{"formula": "Zn₄SeS₃", "sg": "P-43m", "case": "point defect C(S), chemically ordered alloy", "xc": "r²SCAN with HSE06 band edges", "remark": "the host's gap may be too narrow", "transition level above valence band (0/-1) [eV]": 0.95, "transition level below conduction band (0/-1) [eV]": 2.08, "transition level above valence band (-1/-2) [eV]": 1.87, "transition level below conduction band (-1/-2) [eV]": 1.16}
{"formula": "SH substituting for Se in freestanding monolayer 2H-MoSe₂", "xc": "dielectric-dependent range-separated hybrid r²SCAN", "remark": "a charge is only barely stable; such values missed their lab check", "transition level above valence band (0/-1) [eV]": 2.30, "transition level below conduction band (0/-1) [eV]": 0.14, "transition level relative to the vacuum level (0/-1) [eV]": -3.69}
{"formula": "MgZn3Se4", "sg": "P-43m", "case": "B on Zn's site, an ordered alloy", "xc": "HSE06 + a hydrogenic model with r²SCAN's band mass", "remark": "the host's gap may be too narrow; this method missed its lab check", "transition level above valence band (+1/0) [eV]": 2.61, "transition level below conduction band (+1/0) [eV]": 0.03}
{"formula": "sinoite (Si₂N₂O)", "case": "Al(Si)–Al(Si) pair, lowest-energy structure taken separately for each charge", "xc": "DD-r²SCAN", "remark": "not checked against measurements", "transition level above valence band (+1/0) [eV]": 0.89, "pressure coefficient of the transition level's height above the valence band (+1/0) [meV/GPa]": 13, "pressure coefficient of the transition level's depth below the conduction band (+1/0) [meV/GPa]": 50}
{"formula": "Si₂CN₄", "sg": "Aea2", "case": "point defect Sc(C)", "xc": "HSE06", "remark": "less sure for a partly filled d or f shell; the host's gap may be too narrow; not checked against measurements", "transition level above valence band (+3/+2) [eV]": 1.35, "transition level below conduction band (+3/+2) [eV]": 4.43, "transition level above valence band (0/-1) [eV]": 2.68, "transition level below conduction band (0/-1) [eV]": 3.11}
{"formula": "m-HfO₂", "case": "Ca(Hf)–V(O) pair, 3-fold Hf-coordinated O site, mean distance 2.08 Å, total magnetic moment 0 μB for q = 0 and 1 μB for q = -1, metastable configuration for q = -1", "xc": "DD-r²SCAN", "transition level above valence band (0/-1) [eV]": 4.78, "transition level below conduction band (0/-1) [eV]": 1.80}
{"formula": "monoclinic ZrO₂", "case": "point defect Tc(Zr), spin magnetic moments of 1 and 2 μB in charge states +2 and +1, respectively", "xc": "DD-r²SCAN", "transition level above valence band (+2/+1) [eV]": 1.39, "transition level below conduction band (+2/+1) [eV]": 4.62}
{"formula": "orthorhombic Ta₃N₅", "case": "point defect Pd(Ta), at the 4c position, 6 × N at ⟨d⟩ = 2.08 Å", "xc": "HSE06", "remark": "less sure for a partly filled d or f shell", "transition level above valence band (+3/+2) [eV]": 1.41, "transition level below conduction band (+3/+2) [eV]": 0.86, "transition level above valence band (+2/-2) [eV]": 1.41, "transition level below conduction band (+2/-2) [eV]": 0.86}
{"formula": "alpha-Al2O3", "sg": "R-3c", "case": "Pt on Al's site, in its lowest form at each charge", "xc": "DD-r²SCAN", "remark": "not checked against measurements", "transition level above valence band (+1/0) [eV]": 5.05, "pressure coefficient of the transition level's height above the valence band (+1/0) [meV/GPa]": 16, "pressure coefficient of the transition level's depth below the conduction band (+1/0) [meV/GPa]": 34}
{"formula": "2H-AlN", "case": "C(N)–C(N) pair, lowest-energy structure taken separately for each charge", "xc": "HSE06", "remark": "not checked against measurements", "transition level above valence band (0/-1) [eV]": 1.81, "pressure coefficient of the transition level's height above the valence band (0/-1) [meV/GPa]": 15, "pressure coefficient of the transition level's depth below the conduction band (0/-1) [meV/GPa]": 29}
{"formula": "diamond-cubic Ge", "sg": "Fd-3m", "case": "C(Ge)–N(Ge) pair, spin magnetic moments of 1 and 0 μB in charge states 0 and -1, respectively", "xc": "r²SCAN", "remark": "this method missed its lab check", "transition level above valence band (0/-1) [eV]": 0.19, "transition level below conduction band (0/-1) [eV]": 0.26}
{"formula": "hafnium zirconium oxide (HfZrO₄)", "sg": "Pc", "case": "Ta(Hf)–Oᵢ pair, chemically ordered alloy, most stable configuration at every charge state", "xc": "HSE06", "remark": "not checked against measurements", "transition level above valence band (-1/-2) [eV]": 4.93, "pressure coefficient of the transition level's height above the valence band (-1/-2) [meV/GPa]": 23, "pressure coefficient of the transition level's depth below the conduction band (-1/-2) [meV/GPa]": -12}
{"formula": "rock-salt MgO", "case": "vanadium substitutional on Mg, spin magnetic moments of 0 and 1 μB in charge states +3 and +2, respectively", "xc": "HSE06", "transition level above valence band (+3/+2) [eV]": 0.44, "transition level below conduction band (+3/+2) [eV]": 6.10}
{"formula": "α-quartz SiO₂", "case": "C(O)–Cuᵢ pair, total magnetic moment 1 μB for q = 0 and 0 μB for q = -1, metastable configuration at q = 0", "xc": "HSE06", "transition level above valence band (0/-1) [eV]": 4.40, "transition level below conduction band (0/-1) [eV]": 3.43}
{"formula": "ZB GaAs", "case": "Ga(As)–Hᵢ pair, spin magnetic moments of 1 and 0 μB in charge states 0 and -1, respectively", "xc": "HSE06", "transition level above valence band (0/-1) [eV]": 0.46, "transition level below conduction band (0/-1) [eV]": 0.89}
{"formula": "β-Si₃N₄", "case": "Si(N)–Hᵢ pair, 3-fold Si-coordinated N site, mean distance 1.74 Å, total magnetic moment 0 μB for q = +2 and 1 μB for q = +1, metastable configuration for q = +2", "xc": "r²SCAN", "remark": "one charge is never the lowest (negative U); the pair isn't bound at some charges; this method missed its lab check", "transition level above valence band (+2/+1) [eV]": 0.82, "transition level below conduction band (+2/+1) [eV]": 4.16}
{"formula": "alpha-BeO", "case": "point defect Ce(Be)", "xc": "r²SCAN with HSE06 band edges", "remark": "less sure for a partly filled d or f shell; an unsure finite-size correction; the host's gap may be too narrow; not checked against measurements", "transition level above valence band (+2/+1) [eV]": 3.24, "transition level below conduction band (+2/+1) [eV]": 6.32}
{"formula": "α-quartz GeO2", "sg": "P3121", "case": "Mg on Ge's site, in its lowest form at each charge", "xc": "HSE06", "remark": "a doubtful state; not checked against measurements", "transition level above valence band (0/-1) [eV]": 2.31, "pressure coefficient of the transition level's height above the valence band (0/-1) [meV/GPa]": 108, "pressure coefficient of the transition level's depth below the conduction band (0/-1) [meV/GPa]": -52}
{"formula": "anatase TiO₂", "case": "point defect V(Ti), total magnetic moment 2 μB for q = 0 and 1 μB for q = -1, metastable configuration at q = -1", "xc": "HISS", "remark": "one charge is never the lowest (negative U); this method missed its lab check", "transition level above valence band (0/-1) [eV]": 2.64, "transition level below conduction band (0/-1) [eV]": 1.82}
{"formula": "zinc-blende GaP", "sg": "F-43m", "case": "point defect Sb(Ga), spin magnetic moments of 1 and 0 μB in charge states +1 and 0, respectively", "xc": "r²SCAN", "remark": "this method missed its lab check", "transition level above valence band (+1/0) [eV]": 1.11, "transition level below conduction band (+1/0) [eV]": 0.74}
{"formula": "zircon (ZrSiO₄)", "case": "P(Si)–V(Si) pair, lowest-energy structure taken separately for each charge", "xc": "DD-r²SCAN", "remark": "not checked against measurements", "transition level above valence band (0/-3) [eV]": 3.26, "pressure coefficient of the transition level's height above the valence band (0/-3) [meV/GPa]": 14, "pressure coefficient of the transition level's depth below the conduction band (0/-3) [meV/GPa]": 13}
{"formula": "zinc-blende ZnSe", "sg": "F-43m", "case": "point defect Se(Zn), spin magnetic moments of 1 and 0 μB in charge states +1 and 0, respectively", "xc": "DD-r²SCAN", "transition level above valence band (+1/0) [eV]": 0.69, "transition level below conduction band (+1/0) [eV]": 2.12}
{"formula": "Cu₂O (copper oxide)", "sg": "Pn3̄m", "case": "substitutional B on the Cu site", "xc": "r²SCAN with HSE06 band edges", "remark": "spin-orbit coupling matters here, and is left out", "transition level above valence band (+2/+1) [eV]": 0.39, "transition level below conduction band (+2/+1) [eV]": 1.64}
{"formula": "interstitial Ir in a-C:H (36 at.% H)", "case": "averaged over cells with only the lowest-energy site of each counted", "xc": "PBEsol on r²SCAN geometries", "remark": "not checked against measurements; the glass is a bond-switching model; charge or spin leaves the guest in some cells", "transition level above valence band (+1/0) [eV]": 0.07, "transition level above valence band (0/-1) [eV]": 1.31}